DFT results

monoclinic HfO2 in P2_1/c, Zr_{Hf}-La_{Hf}, charge +2, spin 3/2, about C1 symmetry, nucleus: La with 7 O at 2.34 to 2.42 Å, part of the defect, 4.31 Å from the atom with the most spin by HSE (remark: the isotropic part lacks core polarization) => ¹³⁹La A-tensor principal component (smallest in magnitude) 47.3 MHz, lanthanum-139 principal hyperfine constant A2 (second largest in magnitude) 68.7 MHz, largest-magnitude principal value of the HFC tensor A(¹³⁹La) 86.7 MHz
hexagonal La2O3, Y_{La}-Ge_{La}, charge 0, spin 1/2, about Cs symmetry, nucleus: La with 7 O at 2.34 to 2.70 Å, 3.45 Å from the atom with the most spin, mean of 2 alike by HSE (remark: this charge is never the stable one; the isotropic part lacks core polarization) => ¹³⁹La A-tensor principal component (smallest in magnitude) 15.4 MHz, lanthanum-139 principal hyperfine constant A2 (second largest in magnitude) 15.8 MHz, largest-magnitude principal value of the HFC tensor A(¹³⁹La) 17.8 MHz
HfZrO4 in Pc, La on Hf's site next to Mg on Hf's site, polar orthorhombic phase, Hf and Zr in alternate (001) planes, charge 0, spin 1/2, about C1 symmetry, nucleus: La with 8 O at 2.20 to 2.98 Å, part of the defect, 4.46 Å from the atom with the most spin by HSE (remark: a lower, rearranged state exists; the isotropic part lacks core polarization) => ¹³⁹La A-tensor principal component (smallest in magnitude) -0.21 MHz, lanthanum-139 principal hyperfine constant A2 (second largest in magnitude) -0.35 MHz, largest-magnitude principal value of the HFC tensor A(¹³⁹La) 1.08 MHz